Calculated properties

| Crystal | Space group | System | Method | Remark | Result |
|---|---|---|---|---|---|
| Sc8In2AlGa | Imm2 | +4.5% biaxial strain in the (100) plane | GGA-PBEsol | - | density of states within about 0.4 eV of the Fermi energy 1.161 states/eV per atom; E$_{strain}$ 29.64 meV atom⁻¹; direction-averaged in-plane stress σ$_{ip}$ (positive for tension) 4.295 GPa |
| Sn$_2$Si$_4$C$_3$Ge$_3$ | Pmm2 | (010) plane strained biaxially by +2%, remaining dimensions unchanged | TPSS | - | density of states within about 0.4 eV of the Fermi energy 0.042 states/eV per atom |
| mu-Co$_6$Ta$_7$ | - | P = 6 GPa | WC | - | density of states within about 0.4 eV of the Fermi energy 1.019 states/eV per atom |
| ordered Ge$_{0.875}$Si$_{0.125}$C | R3m | P = 0.5 GPa | rev-vdW-DF2 | - | density of states within about 0.4 eV of the Fermi energy 0.163 states/eV per atom |
| Au$_9$CuAg$_2$ | C2/m | -0.75% (100) biaxial strain | HSE | - | density of states within about 0.4 eV of the Fermi energy 0.229 states/eV per atom; E$_{strain}$ 1.314 meV atom⁻¹; direction-averaged in-plane stress σ$_{ip}$ (positive for tension) -1.551 GPa |
| Bi$_5$Cu$_4$U$_2$ | I4/mmm | - | r²SCAN+SOC | not the ground state | density of states within about 0.4 eV of the Fermi energy 0.613 states/eV per atom; maximum atom-resolved spin moment 2.416 μB; largest magnitude of the atomic orbital moment μ$_L$ 1.944 μB |
| PtCu$_3$Ag$_3$ | Cmcm | - | r²SCAN | - | density of states within about 0.4 eV of the Fermi energy 0.283 states/eV per atom |
| AgPSe | Pnma | - | DFT-LDA | - | density of states within about 0.4 eV of the Fermi energy 0.146 states/eV per atom |
| W5Te8 | C2/m | -1.5% uniaxial strain along [001] | r²SCAN | - | density of states within about 0.4 eV of the Fermi energy 0.503 states/eV per atom; E$_{strain}$ 2.100 meV atom⁻¹; tension-positive uniaxial stress -1.906 GPa |
| Ag2CuGeSe2Te2 | P1 | - | GGA-PBEsol | - | density of states within about 0.4 eV of the Fermi energy 0.347 states/eV per atom |
| ordered Ge$_{0.5}$Si$_{4.5}$C | P3m1 | - | HSE | - | density of states within about 0.4 eV of the Fermi energy 0.067 states/eV per atom |
| SrCd2YTe4 | Imma | Imma order with 46% unlike pairs | r²SCAN-L | doubtful: the average over energy may be far from the value at the Fermi level itself, and can even change the other way | density of states within about 0.4 eV of the Fermi energy 0.387 states/eV per atom |
| C$_{18}$H$_{12}$CuS$_{12}$ | P-1 | +1.5% (010) biaxial strain | rVV10 | - | density of states within about 0.4 eV of the Fermi energy 0.141 states/eV per atom; E$_{strain}$ 0.567 meV atom⁻¹; direction-averaged in-plane stress σ$_{ip}$ (positive for tension) 0.487 GPa |
| ordered HfIrCoIn$_{0.5}$Ga$_{0.5}$ | P-4m2 | P-4m2-ordered, unlike-pair fraction 100% | GGA-PBEsol | - | density of states within about 0.4 eV of the Fermi energy 0.465 states/eV per atom; spin polarization ratio near the Fermi energy 22.56 %; maximum atom-resolved spin moment 0.936 μB |
| ordered BaSn$_{0.75}$Ge$_{2.25}$ | Cm | -0.8% uniaxial strain parallel to [001] | HSE | - | density of states within about 0.4 eV of the Fermi energy 0.348 states/eV per atom; E$_{strain}$ 0.333 meV atom⁻¹; tension-positive uniaxial stress -0.551 GPa |
| TaMoTiC$_3$ | C2/m | - | MS-PBEl | - | density of states within about 0.4 eV of the Fermi energy 0.377 states/eV per atom |
| Cu$_3$Fe$_4$YO$_{12}$ | Im-3 | noncoplanar tetrahedral spin state | AM05 | - | density of states within about 0.4 eV of the Fermi energy 0.681 states/eV per atom; maximum atom-resolved spin moment 1.573 μB |
| PuRuB4 | Cmmm | +3% uniaxial strain along [010], other dimensions held | GGA-PBEsol | not the ground state | density of states within about 0.4 eV of the Fermi energy 0.886 states/eV per atom; spin polarization ratio near the Fermi energy 69.96 %; maximum atom-resolved spin moment 4.202 μB; E$_{strain}$ 14.00 meV atom⁻¹; tension-positive uniaxial stress 14.39 GPa |
| Sn$_2$Nb | Fddd | P = 1 GPa | GGA-PBEsol | - | density of states within about 0.4 eV of the Fermi energy 0.523 states/eV per atom |
| Co$_2$Zr$_2$HfSc$_2$ | P1 | - | vdW-DF2 | - | density of states within about 0.4 eV of the Fermi energy 1.179 states/eV per atom |
| MnNi$_2$Sb | Pm-3m | -2.4% (001) biaxial strain | GGA-PBEsol | - | density of states within about 0.4 eV of the Fermi energy 0.595 states/eV per atom; spin polarization ratio near the Fermi energy -2.45 %; maximum atom-resolved spin moment 3.510 μB; E$_{strain}$ 5.286 meV atom⁻¹; direction-averaged in-plane stress σ$_{ip}$ (positive for tension) -2.721 GPa |
| TaCo6Ti5 | Cmmm | - | r²SCAN+rVV10 | - | density of states within about 0.4 eV of the Fermi energy 0.676 states/eV per atom; spin polarization ratio near the Fermi energy 68.97 %; maximum atom-resolved spin moment 1.418 μB |
| FeMgCl$_6$ | R-3 | ferromagnetic | r²SCAN | - | density of states within about 0.4 eV of the Fermi energy 0.386 states/eV per atom; spin polarization ratio near the Fermi energy 81.27 %; maximum atom-resolved spin moment 3.378 μB |
| Sc$_5$SiSe$_4$S | C2/m | - | r²SCAN | - | density of states within about 0.4 eV of the Fermi energy 0.240 states/eV per atom |